{"compound": "BaPdAl4", "space_group": "Pmma", "system": "elements: metals", "method": "r2SCAN meta-GGA", "energy of the cheapest swap of two unlike atoms [eV]": 0.91}
{"compound": "GaAlAsP", "space_group": "R3m", "system": "elements: metals", "method": "r2SCAN meta-GGA", "energy of the cheapest swap of two unlike atoms [eV]": 0.07}
{"compound": "CeCoIn5", "space_group": "P4/mmm", "method": "r2SCAN meta-GGA", "energy of the cheapest swap of two unlike atoms [eV]": 1.76}
{"compound": "SmCo4B", "space_group": "P6/mmm", "method": "r2SCAN meta-GGA", "energy of the cheapest swap of two unlike atoms [eV]": 1.57}